PBEsol on r2SCAN+rVV10 geometries gives Bi/Sc co-doped CaTiO$_3$ perovskite (4 Bi replacing Ca and 4 Sc replacing Ti per 8 f.u.) (one SQS supercell, zero stress, Cc symmetry, a$_{pc}$ ≤ b$_{pc}$ ≤ c$_{pc}$) (remark: this method missed its lab check) an optical relative permittivity parallel to a of 5.87, a b-axis optical permittivity of 5.87 and an optical permittivity ε$_∞$ along c of 5.87. PBEsol on r2SCAN+rVV10 geometries gives Y/Mo co-substituted rutile TiO$_2$ (2 Y and 1 Mo per 16 f.u., each replacing one Ti) (space group P1, lowest-energy configuration sampled, fully relaxed at zero pressure, a ≤ b in the parent rutile frame) (remark: this method missed its lab check; the rutile cell is partly reconstructed; the rutile cell can't hold a distortion that may lower it) an optical relative permittivity parallel to a of 6.67, a b-axis optical permittivity of 6.65 and an optical permittivity ε$_∞$ along c of 7.57. PBEsol on r2SCAN+rVV10 geometries predicts that the 8-formula-unit BaTiO$_3$ perovskite supercell with 1 Cd substituted for Ba (stress-free, space group Cm, pseudocubic axes a ≤ b ≤ c) (remark: this method missed its lab check; functionals give different space groups) has an optical relative permittivity parallel to a of 6.34, a b-axis optical permittivity of 6.34 and an optical permittivity ε$_∞$ along c of 5.64. PBEsol on r2SCAN+rVV10 geometries predicts that La/Sc co-doped CaTiO$_3$ perovskite (4 La replacing Ca and 4 Sc replacing Ti per 8 f.u.) (SG P1, 1 SQS cell, unstressed, pc axes a ≤ b ≤ c) (remark: this method missed its lab check) has an optical relative permittivity parallel to a of 5.40, a b-axis optical permittivity of 5.42 and an optical permittivity ε$_∞$ along c of 5.46. PBEsol predicts that V-substituted anatase TiO$_2$ with 4 of the Ti atoms replaced and 1 removed in every 16 formula units (lowest in energy of the arrangements tried, cell shape and volume relaxed, space group C2, parent anatase cell axes with a ≤ b) (remark: the same calculation in PBEsol on the r2SCAN+rVV10 structure missed its lab check) has an optical relative permittivity parallel to a of 6.84, a b-axis optical permittivity of 6.84 and an optical permittivity ε$_∞$ along c of 6.27. LDA predicts that Ba-deficient perovskite BaZrO$_3$ with 1 Ba-site vacancy and 2 Ba-site Gd per 8 f.u. (lowest-energy configuration found, zero stress, Pmm2, pseudocubic axes a ≤ b ≤ c) (remark: the same calculation in PBEsol on the r2SCAN+rVV10 structure missed its lab check) has an optical relative permittivity parallel to a of 4.79, a b-axis optical permittivity of 4.88 and an optical permittivity ε$_∞$ along c of 4.87.